Calculated properties

| Compound | Symmetry | Method | Shear modulus [GPa] | Young's modulus [GPa] |
|---|---|---|---|---|
| Ag8Mg3Ga4TaF28 | No. 1 | DFT (r2SCAN) | 22 | 57 |
| LuCo3CuB | No. 191 | DFT (r2SCAN) | 74 | 192 |
| Sn3WO6 | C2/c | r2SCAN+rVV10 | 19 | 49 |
| BaLaCuSe3 | No. 62 | r2SCAN+rVV10 | 31 | 79 |